First-principles data

Calculations on chromium(II) diphosphate (P2₁/c, No. 14) with PBEsol+DMFT yield a largest persistent d-electron local moment in the paramagnet of 3.919 μB and an instantaneous d-shell moment (maximum over sites) of 3.960 μB.

With PBEsol+DMFT, we obtain for Co₄FeCr₃ (I4/mmm, No. 139) (+3% biaxial strain parallel to (001), zero out-of-plane strain) a largest persistent d-electron local moment in the paramagnet of 1.261 μB, an instantaneous d-shell moment (maximum over sites) of 2.169 μB and a m*/m_band of 1.942.

With PBEsol+DMFT, we obtain for PdCoB₂ (P2₁/c, No. 14) (under uniaxial strain of -1% in the [010] direction) a largest persistent d-electron local moment in the paramagnet of 0.175 μB, an instantaneous d-shell moment (maximum over sites) of 1.433 μB and a m*/m_band of 1.278.

Calculations on Pt₂Pd₃Fe₃ (Pmmm, No. 47) with PBEsol+DMFT yield a largest persistent d-electron local moment in the paramagnet of 2.844 μB and an instantaneous d-shell moment (maximum over sites) of 2.978 μB.

Calculations on FeV₄Se₄ (I4/m, No. 87) (keeping the V₄FeS₄ lattice) with PBEsol+DMFT yield a largest persistent d-electron local moment in the paramagnet of 2.235 μB and an instantaneous d-shell moment (maximum over sites) of 2.590 μB.

Calculations on Ga₃Co₄Mn (Pmmm, No. 47) (under biaxial strain of +2.4% in the (100) plane) with PBEsol+DMFT yield a largest persistent d-electron local moment in the paramagnet of 3.413 μB and an instantaneous d-shell moment (maximum over sites) of 3.602 μB.

With PBEsol+DMFT, we obtain for Co₂Ta (Fd3̄m, No. 227) a largest persistent d-electron local moment in the paramagnet of 0.229 μB, an instantaneous d-shell moment (maximum over sites) of 1.477 μB and a m*/m_band of 1.367.

Calculations on CrNi2Ga (P4/mmm) with PBEsol+DMFT yield a largest persistent d-electron local moment in the paramagnet of 3.502 μB and an instantaneous d-shell moment (maximum over sites) of 3.740 μB.

With PBEsol+DMFT, we obtain for Al₃Fe₂RhZr₃ (P6̄2m, No. 189) a largest persistent d-electron local moment in the paramagnet of 0.380 μB, an instantaneous d-shell moment (maximum over sites) of 1.815 μB and a m*/m_band of 1.257.

Calculations on Ta2Ag9Ni (P4/mmm) with PBEsol+DMFT yield a largest persistent d-electron local moment in the paramagnet of 0.629 μB, an instantaneous d-shell moment (maximum over sites) of 1.008 μB and a m*/m_band of 1.119.

Calculations on Cu₅MnAs (P4/mmm, No. 123) with PBEsol+DMFT yield a largest persistent d-electron local moment in the paramagnet of 3.605 μB and an instantaneous d-shell moment (maximum over sites) of 3.724 μB.

With PBEsol+DMFT, we obtain for NiW (Pm-3m) a largest persistent d-electron local moment in the paramagnet of 0.094 μB, an instantaneous d-shell moment (maximum over sites) of 1.059 μB and a m*/m_band of 1.175.

With PBEsol+DMFT, we obtain for NiPt₃Co₄ (Immm, No. 71) a largest persistent d-electron local moment in the paramagnet of 1.297 μB, an instantaneous d-shell moment (maximum over sites) of 1.803 μB and a m*/m_band of 2.803.

With PBEsol+DMFT, we obtain for PdNi₂Co (P4/mmm, No. 123) a largest persistent d-electron local moment in the paramagnet of 1.358 μB, an instantaneous d-shell moment (maximum over sites) of 1.790 μB and a m*/m_band of 2.901.

Calculations on MnLa₂CaO₆ (R3̄, No. 148) with PBEsol+DMFT yield a largest persistent d-electron local moment in the paramagnet of 2.951 μB and an instantaneous d-shell moment (maximum over sites) of 3.151 μB.

With PBEsol+DMFT, we obtain for anti-CdI2-type Ti2O (P-3m1) (+6.75% shear strain between [0001] and [1-100]) a largest persistent d-electron local moment in the paramagnet of 0.050 μB, an instantaneous d-shell moment (maximum over sites) of 1.576 μB and a m*/m_band of 1.225.